Relaxed structures from a DFT study of interstitial C in GaAl3P4 (P-43m)

They can include metastable forms and reference structures, such as a clean host or a free molecule. Learned potentials proposed many of the starting structures, and made any amorphous part.

A periodic cell (Al36CGa12P48, charge -1, atomic moments summing to 0.5 μB), relaxed in r2SCAN with forces of up to 0.12 eV/Å left:
97
Lattice="5.4726 10.9453 5.4726 5.4726 5.4726 -10.9453 -5.4726 10.9453 -5.4726" pbc="T T T"
P 1.282 17.774 -15.122
Al 0.04 13.705 -13.674
Al 2.742 21.873 -13.665
P 4.102 12.315 -12.308
P 1.424 15.094 -12.328
P 4.104 23.252 -12.308
P 4.453 18.111 -11.747
Al 2.756 8.22 -10.93
Ga 0.012 10.971 -10.919
Al 2.743 13.689 -10.942
Ga 0.014 16.423 -10.947
Ga 5.523 16.355 -10.729
Al 2.716 19.222 -10.735
P 4.127 9.578 -9.558
P 1.381 12.336 -9.555
P 6.841 12.307 -9.554
P -1.352 15.065 -9.554
P 4.086 14.979 -9.491
P 1.326 17.779 -9.506
P 6.91 17.799 -9.485
P 4.127 20.607 -9.467
Al 0.017 8.22 -8.217
Al 5.49 8.185 -8.194
Al -2.737 10.946 -8.199
Al 2.756 10.95 -8.203
Al 5.478 13.636 -8.162
Al 0.003 13.687 -8.179
Al 2.734 16.407 -8.178
Al 8.234 16.41 -8.168
Al 5.494 19.166 -8.172
Al 2.757 21.952 -8.135
P 1.381 9.584 -6.853
P 4.095 6.839 -6.832
P 6.87 9.537 -6.801
P -1.378 12.319 -6.827
P 4.12 12.284 -6.808
P 6.85 15.033 -6.826
P 1.366 15.054 -6.813
P 4.108 17.794 -6.833
P 1.374 20.538 -6.825
P 6.856 20.544 -6.81
P 4.13 23.322 -6.799
Ga -0.01 5.487 -5.473
Al 2.73 8.213 -5.467
Ga -0.001 10.935 -5.464
Al -2.753 13.684 -5.452
Al 2.75 13.665 -5.469
Al 8.212 13.661 -5.456
Ga -0.018 16.449 -5.473
Ga 5.481 16.414 -5.47
Ga 10.902 16.41 -5.513
Al 2.74 19.162 -5.463
Al 2.741 2.765 -5.439
Ga 5.483 10.91 -5.442
P -1.373 9.474 -4.205
P 1.366 6.852 -4.095
P 4.087 9.568 -4.076
P 1.391 12.304 -4.127
P 6.845 12.309 -4.077
P 4.116 15.041 -4.116
P 9.577 15.038 -4.101
P -1.387 15.103 -4.14
P 1.376 17.792 -4.112
P 6.854 17.791 -4.107
P 4.109 20.534 -4.103
Al -2.746 10.908 -2.946
Al -0.131 13.583 -2.833
Al 2.739 16.401 -2.754
Al -2.735 5.478 -2.74
Al 2.738 5.487 -2.733
Al -0.021 8.217 -2.734
Al 5.448 8.22 -2.699
Al 2.708 10.948 -2.724
Al 5.462 13.676 -2.728
Al 8.211 16.411 -2.735
Al -0.007 19.138 -2.749
C -1.505 12.24 -2.452
P 1.341 15.023 -1.467
P 1.37 4.108 -1.384
P 4.079 6.867 -1.357
P 4.086 12.314 -1.361
P 6.839 15.051 -1.359
P 4.119 17.769 -1.427
P 1.352 20.51 -1.387
P 1.326 9.594 -1.339
Al 2.729 19.092 -0.067
Ga 0.009 5.471 0.002
Al 2.705 8.216 0.012
Ga 5.463 10.95 0.011
Al 2.684 13.695 -0.032
Ga 0.02 16.376 -0.028
P 4.082 15.052 1.344
P 4.093 9.575 1.376
P 6.842 12.322 1.379
P 1.366 17.777 1.354
Al 5.46 13.699 2.722
P 4.1 12.332 4.093

A periodic cell (Al18CGa6P24, charge +1, atomic moments summing to 0.5 μB), relaxed in r2SCAN with forces of up to 0.33 eV/Å left:
49
Lattice="-5.4726 -5.4726 5.4726 -5.4726 5.4726 5.4726 -5.4726 0 -10.9453" pbc="T T T"
P -6.629 1.208 -7.117
C -5.438 0.021 -6.524
Al -8.127 -2.676 -5.58
Al -8.033 2.609 -5.554
Ga -5.446 0.03 -4.618
P -9.458 -4.062 -4.219
P -12.259 -1.328 -4.156
P -9.491 1.335 -4.178
P -6.949 -1.475 -3.867
Al -10.837 -2.688 -2.887
Al -10.929 2.702 -2.904
Al -13.622 0.01 -2.762
Al -8.277 0.033 -2.631
Al -2.645 -0.002 -2.589
P -9.728 4.276 -1.597
P -14.916 -1.444 -1.417
P -12.238 1.398 -1.427
P -9.609 -1.389 -1.333
P -4.134 -1.343 -1.332
P -6.937 1.48 -1.323
Al -8.214 -2.739 0.013
Ga -16.281 -0.038 -0.044
Ga -10.94 0.027 -0.001
Ga -5.529 0.057 0.008
Al -8.346 2.896 0.013
P -12.264 -1.402 1.331
P -4.097 1.412 1.303
P -6.849 -1.358 1.368
P -9.609 1.419 1.376
P -6.866 4.129 1.406
P -9.44 -3.955 1.672
Al -13.609 0.039 2.621
Al -2.73 -0.03 2.555
Al -5.437 -2.711 2.721
Al -8.208 0.035 2.715
Al -5.447 2.74 2.711
Al -10.961 -2.622 2.875
Al -10.948 2.67 2.867
P -4.04 -1.321 4.029
P -6.727 -4.09 4.147
P -6.82 1.382 4.062
P -9.546 -1.287 4.162
P -12.339 1.305 4.17
Al -8.155 -2.712 5.449
Ga -5.43 0.015 5.399
Al -8.207 2.721 5.429
Ga -10.934 0.013 5.552
P -6.799 4.088 6.715
P -9.542 1.388 6.857

A periodic cell (Al18CGa6P24, atomic moments summing to 1 μB), relaxed in r2SCAN:
49
Lattice="-5.4726 -5.4726 5.4726 -5.4726 5.4726 5.4726 -5.4726 0 -10.9453" pbc="T T T"
P -6.833 1.362 -6.942
Al -8.209 -2.721 -5.551
Ga -5.439 0.038 -5.59
Al -8.195 2.694 -5.553
P -9.637 -4.097 -4.267
P -6.836 -1.3 -4.257
P -9.561 1.369 -4.144
P -4.184 1.364 -4.074
Al -10.927 -2.759 -2.816
Al -8.175 -0.009 -2.801
Al -10.896 2.778 -2.781
Al -13.615 -0.011 -2.708
Al -2.818 -0.047 -2.744
Al -5.526 2.755 -2.743
P -9.473 4.199 -1.485
P -4.216 -1.473 -1.432
P -9.528 -1.414 -1.441
P -12.249 1.39 -1.395
P -6.852 1.359 -1.407
P -6.724 -4.02 -0.723
Ga -10.882 -0.018 -0.075
Al -8.18 2.774 -0.083
Ga -5.499 -0.026 -0.045
Al -8.326 -2.616 0.193
P -12.278 -1.42 1.232
P -4.12 1.345 1.321
P -9.503 1.369 1.257
P -6.852 -1.296 1.441
P -6.87 4.04 1.427
Al -13.632 0.06 2.453
Al -11.015 2.68 2.474
Al -5.504 -2.749 2.738
Al -2.74 -0.013 2.67
Al -5.467 2.685 2.733
Al -8.22 0.075 2.761
C -12.339 1.37 3.056
P -6.908 -4.13 4.055
P -4.119 -1.357 4.051
P -9.602 -1.343 4.085
P -6.838 1.381 4.131
P -4.097 4.082 4.062
Al -8.232 -2.741 5.44
Ga -5.52 5.447 5.381
Ga -5.469 -0.012 5.462
Al -8.248 2.728 5.452
Ga -10.804 -0.134 5.706
P -6.845 -1.381 6.808
P -6.852 4.09 6.79
P -9.506 1.372 6.935

A periodic cell (Al18CGa6P24, charge +2), relaxed in HSE06 with forces of up to 0.51 eV/Å left:
49
Lattice="-5.4726 -5.4726 5.4726 -5.4726 5.4726 5.4726 -5.4726 0 -10.9453" pbc="T T T"
P -6.86 1.351 -6.802
Al -7.867 -2.419 -5.739
Ga -10.951 0.002 -5.439
Ga -5.458 0.031 -5.424
Al -8.198 2.748 -5.424
P -9.583 -4.103 -5.061
P -12.232 -1.458 -4.083
P -9.557 1.354 -4.101
P -6.798 -1.334 -4.018
C -9.553 -4.088 -3.442
Al -2.804 -0.009 -2.774
Al -10.888 2.735 -2.756
Al -8.223 0.022 -2.692
Al -10.889 -2.768 -2.593
P -4.106 -1.368 -1.351
P -12.263 1.324 -1.402
P -6.847 1.381 -1.36
P -6.817 -4.071 -1.304
P -9.552 -1.348 -1.306
P -9.609 4.103 -1.327
Ga -5.492 -0.006 -0.008
Al -8.207 2.728 0.015
Al -8.189 -2.714 0.055
Ga -10.933 -0.001 0.072
P -4.122 1.369 1.349
P -9.606 -4.05 1.392
P -6.825 -1.356 1.404
P -1.425 -1.42 1.414
P -12.389 -1.29 1.419
P -9.557 1.369 1.393
P -6.864 4.1 1.388
Al -5.451 -2.757 2.697
Al -2.753 0.061 2.714
Al -5.506 2.691 2.708
Al -10.987 -2.691 2.76
Al -8.202 -0.001 2.764
Al -10.913 2.707 2.771
Al -13.709 0.06 2.889
P -6.899 -4.076 4.053
P -9.572 -1.369 4.115
P -4.121 -1.34 4.075
P -6.836 1.358 4.132
P -4.066 4.048 4.054
Ga -5.826 5.124 5.149
Al -8.225 -2.727 5.494
Ga -10.95 -0.037 5.49
Al -8.251 2.692 5.47
P -9.569 1.322 6.848
Al -8.169 -0.04 8.155

A periodic cell (Al18CGa6P24, charge +1, net moment 1 μB), relaxed in HSE06 with forces of up to 0.30 eV/Å left:
49
Lattice="-5.4726 -5.4726 5.4726 -5.4726 5.4726 5.4726 -5.4726 0 -10.9453" pbc="T T T"
P -6.853 1.382 -6.943
Al -8.224 -2.705 -5.566
Ga -5.452 0.048 -5.615
Al -8.219 2.709 -5.558
P -6.87 -1.271 -4.261
P -9.603 -4.081 -4.227
P -9.588 1.392 -4.155
P -4.119 1.355 -4.133
Al -5.591 -2.722 -2.977
Al -10.946 -2.748 -2.814
Al -8.201 0.04 -2.819
Al -5.499 2.74 -2.765
Al -10.913 2.789 -2.787
Al -13.651 0.007 -2.732
Al -2.829 -0.045 -2.71
P -9.557 -1.363 -1.471
P -9.483 4.197 -1.482
P -4.251 -1.461 -1.408
P -12.281 1.41 -1.421
P -6.856 1.374 -1.413
P -6.777 -4.048 -0.647
Ga -10.925 0.008 -0.094
Al -8.226 2.758 -0.081
Ga -5.5 0.017 -0.031
Al -8.361 -2.46 0.204
P -12.263 -1.431 1.225
P -1.388 -1.366 1.321
P -9.577 1.378 1.291
P -4.123 1.374 1.331
P -6.85 -1.245 1.465
P -6.924 4.008 1.456
Al -13.618 0.012 2.458
Al -2.751 0 2.67
Al -5.524 -2.732 2.754
Al -8.249 0.107 2.783
Al -5.477 2.683 2.761
C -12.368 1.379 3.18
P -4.13 -1.343 4.045
P -6.909 -4.128 4.067
P -9.596 -1.362 4.077
P -6.859 1.392 4.15
Ga -5.508 5.462 5.406
Al -8.22 -2.737 5.451
Ga -5.481 -0.007 5.46
Al -8.257 2.752 5.454
Ga -10.808 -0.253 5.741
P -6.856 -1.363 6.812
P -9.573 1.389 6.886
P -9.583 -1.367 9.533

A periodic cell (Al18CGa6P24, net moment 2 μB), relaxed in HSE06:
49
Lattice="-5.4726 -5.4726 5.4726 -5.4726 5.4726 5.4726 -5.4726 0 -10.9453" pbc="T T T"
Al -8.223 -0.059 -8.193
P -6.857 1.412 -6.916
P -9.48 -1.462 -6.744
Ga -5.316 0.209 -5.627
Ga -10.922 -0.054 -5.476
Al -8.215 2.725 -5.482
Al -8.167 -3.011 -5.418
P -9.652 -4.258 -4.101
C -6.871 -2.411 -4.103
P -9.641 1.42 -4.114
P -6.733 -0.717 -4.022
Al -10.924 -2.756 -2.805
Al -2.771 -0.048 -2.738
Al -11.038 2.723 -2.744
Al -5.47 2.729 -2.731
Al -8.335 0.204 -2.604
P -4.211 -1.463 -1.479
P -9.521 -1.438 -1.407
P -12.304 1.23 -1.431
P -9.618 4.034 -1.353
P -6.832 1.427 -1.293
Al -8.113 -2.737 0.001
Ga -10.912 -0.086 -0.034
Ga -5.461 -0.052 -0.023
Al -8.229 2.73 0.07
P -9.5 -4.036 1.372
P -12.313 -1.404 1.362
P -6.758 -1.419 1.399
P -9.513 1.226 1.356
P -4.101 1.308 1.368
P -6.85 4.053 1.428
Al -11.017 2.458 2.671
Al -5.48 2.657 2.743
Al -5.41 -2.79 2.788
Al -13.708 -0.082 2.751
Al -8.162 -0.092 2.752
P -6.852 -4.164 4.088
P -9.562 -1.422 4.124
P -6.84 1.308 4.115
P -4.12 4.049 4.081
P -12.333 1.227 4.165
Al -8.284 2.681 5.411
Al -8.202 -2.811 5.466
Ga -10.946 -0.092 5.52
Ga -5.535 5.37 5.452
P -6.836 -1.423 6.795
P -9.578 1.311 6.84
P -6.936 4.039 6.809
Al -8.216 -0.089 8.162

A periodic cell (Al18CGa6P24, charge -1, net moment 1 μB), relaxed in HSE06 with forces of up to 0.15 eV/Å left:
49
Lattice="-5.4726 -5.4726 5.4726 -5.4726 5.4726 5.4726 -5.4726 0 -10.9453" pbc="T T T"
Al -8.188 0.015 -8.192
P -6.758 1.422 -6.92
P -9.488 -1.377 -6.771
Ga -10.921 -0.026 -5.454
Ga -5.471 0.032 -5.524
Al -8.163 2.712 -5.477
Al -8.229 -2.741 -5.192
P -10.407 -3.936 -4.944
P -6.763 -1.293 -4.061
P -9.558 1.371 -4.083
P -12.236 -1.388 -4.027
C -9.171 -3.765 -3.688
Al -2.844 -0.026 -2.839
Al -10.655 -2.736 -2.743
Al -5.476 -2.738 -2.703
Al -13.643 0.003 -2.7
Al -8.17 0.031 -2.705
Al -10.959 2.701 -2.684
P -4.094 -1.399 -1.365
P -6.81 1.395 -1.351
P -9.565 4.159 -1.431
P -9.514 -1.288 -1.279
P -12.369 1.402 -1.254
Al -8.152 -2.707 0.035
Ga -10.955 0.024 0.048
Ga -5.458 -0.029 -0.001
Al -8.231 2.757 -0.039
P -9.62 -4.052 1.315
P -4.067 1.335 1.326
P -6.785 -1.381 1.434
P -12.373 -1.308 1.401
P -9.563 1.396 1.392
P -6.864 4.068 1.36
Al -10.956 -2.687 2.738
Al -8.197 -0.005 2.745
Al -13.733 0.222 2.701
Al -5.475 2.652 2.675
Al -5.433 -2.769 2.847
P -6.964 -4.204 3.973
P -4.069 3.967 4.004
P -9.531 -1.39 4.13
P -6.833 1.348 4.117
P -12.272 1.358 4.168
Ga -5.733 5.07 5.22
Al -8.107 -2.768 5.49
Ga -10.931 -0.044 5.5
Al -8.266 2.647 5.491
P -9.601 1.319 6.898
P -6.941 3.962 6.888

A periodic cell (Al18CGa6P24, charge -2), relaxed in HSE06:
49
Lattice="-5.4726 -5.4726 5.4726 -5.4726 5.4726 5.4726 -5.4726 0 -10.9453" pbc="T T T"
Al -8.181 0.029 -8.207
P -6.758 1.412 -6.916
P -9.473 -1.344 -6.772
Ga -10.917 -0.01 -5.452
Ga -5.474 0.026 -5.518
Al -8.152 2.708 -5.476
Al -8.293 -2.815 -5.196
P -10.452 -3.911 -4.949
P -6.792 -1.31 -4.096
P -9.551 1.378 -4.077
P -12.233 -1.345 -4.006
C -9.149 -3.741 -3.651
Al -10.665 -2.8 -2.782
Al -2.85 -0.029 -2.85
Al -5.5 -2.724 -2.717
Al -13.652 0.022 -2.691
Al -8.174 0.009 -2.709
Al -10.966 2.695 -2.679
P -4.097 -1.404 -1.372
P -6.815 1.391 -1.356
P -9.563 4.159 -1.434
P -9.541 -1.298 -1.293
P -12.371 1.398 -1.247
Al -8.154 -2.69 0.02
Ga -10.95 0.022 0.048
Ga -5.46 -0.032 -0.004
Al -8.238 2.754 -0.042
P -9.617 -4.044 1.305
P -4.058 1.342 1.306
P -6.777 -1.389 1.443
P -12.37 -1.306 1.411
P -9.566 1.399 1.402
P -6.861 4.063 1.354
Al -10.949 -2.685 2.741
Al -8.197 -0.013 2.747
Al -13.741 0.253 2.695
Al -5.462 2.65 2.672
Al -5.416 -2.771 2.895
P -6.971 -4.211 3.956
P -4.065 3.957 4.007
P -9.513 -1.405 4.145
P -6.835 1.355 4.109
P -12.264 1.36 4.173
Ga -5.71 5.097 5.229
Al -8.036 -2.777 5.516
Ga -10.919 -0.044 5.5
Al -8.265 2.646 5.495
P -9.611 1.332 6.908
P -6.935 3.956 6.881

A periodic cell (Al18CGa6P24, charge +4), relaxed in HSE06 with forces of up to 0.26 eV/Å left:
49
Lattice="-5.4726 -5.4726 5.4726 -5.4726 5.4726 5.4726 -5.4726 0 -10.9453" pbc="T T T"
P -6.878 1.35 -6.871
Al -8.271 -2.683 -5.725
Ga -5.218 0.229 -5.737
Al -8.203 2.704 -5.444
P -9.567 1.327 -4.131
P -4.082 1.359 -4.083
P -12.292 4.089 -4.08
P -9.279 -3.869 -3.865
P -7.065 -1.662 -3.879
C -7.857 -3.076 -3.087
Al -10.95 2.662 -2.782
Al -2.685 0.009 -2.746
Al -5.504 2.709 -2.741
Al -11.023 -2.604 -2.64
Al -8.331 0.051 -2.618
P -7.074 -3.872 -1.674
P -14.966 -1.416 -1.414
P -6.821 1.333 -1.381
P -12.333 1.363 -1.391
P -9.698 -1.267 -1.263
P -4.006 -1.3 -1.311
P -9.624 3.956 -1.313
Ga -5.467 -0.001 0.004
Al -8.157 2.663 0.019
Al -8.317 -2.601 0.053
Ga -11.029 0.091 0.086
P -6.823 -1.378 1.348
P -4.105 1.373 1.338
P -12.313 -1.4 1.366
P -9.543 1.351 1.389
P -6.845 4.08 1.366
Al -5.469 -2.749 2.682
Al -8.159 -0.004 2.727
Al -2.755 0.011 2.668
Al -5.452 2.691 2.726
Al -13.725 -0.25 2.777
Al -10.684 2.785 2.79
P -9.525 -1.427 4.027
P -4.167 -1.307 4.002
P -6.804 -4.079 4.088
P -6.821 1.359 4.088
Ga -5.692 5.169 5.174
Al -8.155 2.715 5.446
Al -8.197 -2.774 5.471
Ga -5.486 -0.001 5.456
Ga -10.632 -0.309 5.7
P -6.843 -1.384 6.8
P -9.544 1.385 6.813
Al -8.177 -0.004 8.172

A periodic cell (Al18CGa6P24, charge +3, net moment 1 μB), relaxed in HSE06 with forces of up to 0.17 eV/Å left:
49
Lattice="-5.4726 -5.4726 5.4726 -5.4726 5.4726 5.4726 -5.4726 0 -10.9453" pbc="T T T"
P -6.871 1.351 -6.844
Al -8.243 -2.706 -5.679
Ga -5.251 0.173 -5.693
Al -8.212 2.703 -5.442
P -9.584 1.347 -4.115
P -4.103 1.359 -4.078
P -12.294 4.102 -4.081
P -9.321 -3.887 -3.879
P -7.068 -1.627 -3.876
C -7.808 -3.142 -3.14
Al -10.954 2.682 -2.765
Al -10.994 -2.648 -2.669
Al -8.304 0.027 -2.652
Al -2.707 0.013 -2.738
Al -5.508 2.708 -2.732
P -7.068 -3.883 -1.631
P -14.984 -1.414 -1.413
P -6.84 1.345 -1.373
P -12.328 1.354 -1.398
P -9.678 -1.293 -1.285
P -4.038 -1.315 -1.327
P -9.594 3.977 -1.332
Al -8.293 -2.645 0.026
Ga -5.48 0.001 0.002
Al -8.162 2.68 0.026
Ga -11.006 0.063 0.06
P -4.1 1.368 1.339
P -12.305 -1.408 1.356
P -6.84 -1.376 1.351
P -9.541 1.347 1.379
P -6.841 4.106 1.368
Al -5.474 -2.73 2.691
Al -8.157 0.008 2.729
Al -2.749 0.018 2.692
Al -5.456 2.697 2.719
Al -13.697 -0.209 2.753
Al -10.733 2.764 2.765
P -9.517 -1.424 4.029
P -4.141 -1.327 4.022
P -6.807 -4.08 4.088
P -6.822 1.373 4.101
Ga -5.645 5.221 5.221
Al -8.171 2.734 5.448
Al -8.19 -2.763 5.479
Ga -5.474 -0.002 5.459
Ga -10.67 -0.261 5.644
P -6.842 -1.371 6.813
P -9.56 1.391 6.814
Al -8.189 -0.002 8.172

A periodic cell (Al18CGa6P24), relaxed in HSE06 with forces of up to 0.27 eV/Å left:
49
Lattice="-5.4726 -5.4726 5.4726 -5.4726 5.4726 5.4726 -5.4726 0 -10.9453" pbc="T T T"
P -6.835 1.387 -6.985
Al -8.207 -2.705 -5.557
Ga -5.402 0.092 -5.648
Al -8.21 2.688 -5.582
P -6.854 -1.199 -4.326
P -9.571 -4.111 -4.223
P -9.589 1.395 -4.16
Al -5.694 -2.673 -2.972
Al -10.899 -2.745 -2.824
Al -8.186 0.048 -2.832
Al -10.913 2.794 -2.787
Al -13.661 0.014 -2.739
Al -2.84 -0.043 -2.706
P -9.51 -1.365 -1.466
P -9.458 4.192 -1.498
P -4.275 -1.445 -1.414
P -12.27 1.398 -1.418
P -6.853 1.383 -1.41
P -6.619 -3.987 -0.704
Ga -10.899 -0.008 -0.089
Al -8.249 2.738 -0.062
Ga -5.517 0.011 -0.011
Al -8.217 -2.486 0.153
P -12.24 -1.483 1.188
P -9.535 -4.087 1.312
P -1.405 -1.376 1.317
P -9.629 1.406 1.321
P -4.132 1.373 1.346
P -6.877 -1.195 1.519
P -6.963 3.931 1.527
Al -13.529 -0.015 2.454
Al -10.939 -2.749 2.695
Al -5.534 -2.727 2.741
Al -2.754 -0.009 2.671
Al -8.309 0.127 2.821
Al -5.489 2.654 2.802
C -12.404 1.42 3.119
P -6.913 -4.12 4.076
P -9.64 -1.359 4.117
P -4.134 -1.354 4.053
P -6.886 1.381 4.192
Ga -5.51 5.466 5.413
Al -8.239 -2.729 5.458
Ga -5.491 -0.017 5.471
Al -8.312 2.741 5.47
Ga -10.97 -0.275 5.748
P -6.851 -1.377 6.826
P -9.619 1.347 6.884
P -9.584 -1.369 9.537

A periodic cell (Al18CGa6P24), relaxed in HSE06 with forces of up to 0.28 eV/Å left:
49
Lattice="-5.4726 -5.4726 5.4726 -5.4726 5.4726 5.4726 -5.4726 0 -10.9453" pbc="T T T"
P -6.842 1.389 -6.962
Al -8.219 -2.711 -5.563
Ga -5.437 0.069 -5.618
Al -8.205 2.702 -5.555
P -9.628 -4.096 -4.261
P -6.858 -1.255 -4.288
P -9.578 1.386 -4.146
P -4.154 1.373 -4.106
Al -5.62 -2.741 -2.998
Al -10.92 -2.744 -2.825
Al -8.187 0.023 -2.814
Al -5.509 2.747 -2.751
Al -10.912 2.79 -2.785
Al -13.635 0.006 -2.705
Al -2.844 -0.038 -2.722
P -9.522 -1.393 -1.453
P -9.48 4.206 -1.492
P -4.255 -1.465 -1.426
P -12.254 1.399 -1.4
P -6.861 1.375 -1.404
P -6.654 -3.976 -0.704
Ga -10.886 -0.008 -0.079
Al -8.223 2.764 -0.08
Ga -5.514 -0.008 -0.03
Al -8.292 -2.564 0.186
P -12.267 -1.426 1.224
P -1.402 -1.369 1.325
P -9.553 1.388 1.288
P -4.144 1.367 1.336
P -6.873 -1.25 1.474
P -6.923 4.009 1.46
Al -13.608 0.046 2.452
Al -5.526 -2.734 2.748
Al -2.757 0.001 2.674
Al -8.265 0.099 2.793
Al -5.498 2.683 2.768
C -12.4 1.418 3.105
P -6.923 -4.12 4.065
P -9.617 -1.352 4.106
P -4.137 -1.344 4.054
P -4.109 4.092 4.066
P -6.878 1.392 4.168
Ga -5.53 5.457 5.39
Al -8.239 -2.735 5.457
Ga -5.489 -0.003 5.468
Al -8.294 2.741 5.474
Ga -10.862 -0.194 5.737
P -6.855 -1.368 6.816
P -9.555 1.363 6.936

A periodic cell (Al18CGa6P24, charge +2), relaxed in DD-RSH-CAM with forces of up to 0.35 eV/Å left:
49
Lattice="-5.4726 -5.4726 5.4726 -5.4726 5.4726 5.4726 -5.4726 0 -10.9453" pbc="T T T"
P -6.863 1.352 -6.802
Al -7.869 -2.421 -5.741
Ga -10.952 0.003 -5.439
Ga -5.459 0.029 -5.421
Al -8.197 2.749 -5.423
P -9.579 -4.099 -5.058
P -12.234 -1.461 -4.08
P -9.554 1.357 -4.1
P -6.803 -1.34 -4.015
C -9.555 -4.091 -3.442
Al -2.802 -0.007 -2.771
Al -10.887 2.735 -2.757
Al -8.223 0.022 -2.693
Al -10.891 -2.771 -2.594
P -4.103 -1.371 -1.354
P -12.264 1.325 -1.407
P -6.85 1.384 -1.363
P -6.822 -4.067 -1.31
P -9.549 -1.354 -1.312
P -9.608 4.099 -1.328
Ga -5.492 -0.006 -0.008
Al -8.206 2.728 0.015
Al -8.188 -2.714 0.056
Ga -10.932 -0.004 0.07
P -9.603 -4.047 1.396
P -6.827 -1.358 1.407
P -1.428 -1.422 1.42
P -12.392 -1.292 1.422
P -9.554 1.37 1.394
P -4.121 1.374 1.351
P -6.867 4.098 1.391
Al -5.45 -2.758 2.696
Al -2.754 0.063 2.714
Al -5.504 2.694 2.711
Al -10.987 -2.69 2.761
Al -8.201 0 2.764
Al -10.911 2.707 2.769
Al -13.712 0.058 2.889
P -6.9 -4.07 4.052
P -9.569 -1.371 4.112
P -4.12 -1.341 4.071
P -6.839 1.362 4.129
P -4.06 4.047 4.053
Ga -5.825 5.125 5.152
Al -8.225 -2.726 5.494
Ga -10.952 -0.037 5.488
Al -8.25 2.694 5.472
P -9.568 1.324 6.848
Al -8.169 -0.039 8.154

A periodic cell (Al18CGa6P24, charge +1, net moment 1 μB), relaxed in DD-RSH-CAM with forces of up to 0.22 eV/Å left:
49
Lattice="-5.4726 -5.4726 5.4726 -5.4726 5.4726 5.4726 -5.4726 0 -10.9453" pbc="T T T"
P -6.856 1.382 -6.944
Al -8.224 -2.704 -5.567
Ga -5.452 0.046 -5.614
Al -8.219 2.708 -5.558
P -6.873 -1.276 -4.255
P -9.599 -4.077 -4.222
P -9.585 1.394 -4.152
P -4.118 1.357 -4.129
Al -5.589 -2.727 -2.977
Al -10.948 -2.749 -2.813
Al -8.202 0.04 -2.818
Al -5.499 2.74 -2.764
Al -10.913 2.79 -2.787
Al -13.652 0.01 -2.733
Al -2.829 -0.045 -2.709
P -9.553 -1.368 -1.474
P -9.48 4.195 -1.485
P -4.25 -1.464 -1.411
P -12.284 1.413 -1.424
P -6.858 1.375 -1.415
P -6.784 -4.044 -0.65
Ga -10.924 0.008 -0.096
Al -8.225 2.758 -0.083
Ga -5.5 0.017 -0.03
Al -8.36 -2.46 0.207
P -12.264 -1.435 1.226
P -1.39 -1.368 1.324
P -9.573 1.38 1.291
P -4.122 1.377 1.334
P -6.852 -1.245 1.471
P -6.929 4.007 1.457
Al -13.616 0.01 2.457
Al -2.751 0 2.669
Al -5.525 -2.733 2.754
Al -8.248 0.11 2.784
Al -5.478 2.685 2.759
C -12.368 1.377 3.179
P -4.128 -1.345 4.042
P -6.911 -4.126 4.066
P -9.593 -1.363 4.072
P -6.86 1.397 4.149
Ga -5.506 5.462 5.407
Al -8.221 -2.737 5.451
Ga -5.481 -0.008 5.46
Al -8.257 2.754 5.454
Ga -10.809 -0.251 5.739
P -6.859 -1.367 6.815
P -9.572 1.394 6.886
P -9.58 -1.369 9.53

A periodic cell (Al18CGa6P24, net moment 2 μB), relaxed in DD-RSH-CAM:
49
Lattice="-5.4726 -5.4726 5.4726 -5.4726 5.4726 5.4726 -5.4726 0 -10.9453" pbc="T T T"
P -6.861 1.413 -6.918
P -9.476 -1.465 -6.744
Ga -5.317 0.206 -5.626
Ga -10.921 -0.053 -5.476
Al -8.215 2.725 -5.481
Al -8.164 -3.012 -5.42
P -9.647 -4.253 -4.096
C -6.869 -2.414 -4.106
P -9.64 1.425 -4.111
P -6.737 -0.723 -4.016
Al -10.926 -2.755 -2.804
Al -2.771 -0.048 -2.736
Al -11.04 2.725 -2.745
Al -5.47 2.729 -2.732
Al -8.335 0.205 -2.604
P -4.21 -1.467 -1.483
P -9.518 -1.441 -1.41
P -12.306 1.231 -1.436
P -9.616 4.029 -1.355
P -6.835 1.431 -1.295
Al -8.114 -2.736 0.004
Ga -10.912 -0.087 -0.035
Ga -5.461 -0.052 -0.025
Al -8.228 2.731 0.072
P -9.498 -4.035 1.376
P -12.316 -1.405 1.365
P -6.758 -1.421 1.402
P -9.508 1.227 1.358
P -4.099 1.31 1.371
P -6.852 4.052 1.431
Al -11.015 2.457 2.668
Al -5.48 2.658 2.743
Al -5.409 -2.79 2.788
Al -13.71 -0.084 2.753
Al -8.16 -0.093 2.753
Al -2.751 -0.059 2.752
P -6.854 -4.161 4.086
P -9.56 -1.424 4.121
P -6.842 1.311 4.113
P -4.116 4.047 4.079
P -12.338 1.232 4.161
Al -8.284 2.682 5.411
Al -8.202 -2.811 5.466
Ga -10.946 -0.091 5.518
Ga -5.533 5.371 5.453
P -6.838 -1.426 6.796
P -9.576 1.314 6.842
P -6.939 4.038 6.81
Al -8.216 -0.09 8.16

A periodic cell (Al18CGa6P24, charge -1, net moment 1 μB), relaxed in DD-RSH-CAM:
49
Lattice="-5.4726 -5.4726 5.4726 -5.4726 5.4726 5.4726 -5.4726 0 -10.9453" pbc="T T T"
Al -8.19 0.017 -8.191
P -6.76 1.425 -6.924
P -9.485 -1.379 -6.772
Ga -10.922 -0.025 -5.454
Ga -5.474 0.031 -5.524
Al -8.162 2.711 -5.476
Al -8.23 -2.742 -5.192
P -10.405 -3.935 -4.942
P -6.767 -1.298 -4.057
P -9.555 1.373 -4.08
P -12.238 -1.391 -4.024
C -9.173 -3.768 -3.689
Al -2.843 -0.023 -2.838
Al -10.656 -2.737 -2.744
Al -5.475 -2.739 -2.702
Al -13.642 0.005 -2.702
Al -8.169 0.032 -2.705
Al -10.958 2.7 -2.683
P -4.09 -1.401 -1.368
P -6.811 1.399 -1.353
P -9.563 4.157 -1.433
P -9.509 -1.292 -1.283
P -12.372 1.404 -1.255
Al -8.151 -2.708 0.037
Ga -10.955 0.022 0.046
Ga -5.459 -0.029 -0.002
Al -8.231 2.758 -0.039
P -9.62 -4.05 1.317
P -4.065 1.338 1.327
P -6.787 -1.383 1.438
P -12.376 -1.311 1.403
P -9.561 1.397 1.393
P -6.867 4.066 1.364
Al -10.956 -2.685 2.738
Al -8.197 -0.004 2.745
Al -13.735 0.221 2.699
Al -5.474 2.654 2.675
Al -5.431 -2.768 2.847
P -6.964 -4.199 3.973
P -4.062 3.965 4.002
P -9.528 -1.392 4.128
P -6.836 1.352 4.114
P -12.276 1.361 4.164
Ga -5.735 5.066 5.217
Al -8.107 -2.767 5.491
Ga -10.932 -0.044 5.5
Al -8.265 2.649 5.492
P -9.6 1.322 6.899
P -6.943 3.96 6.895
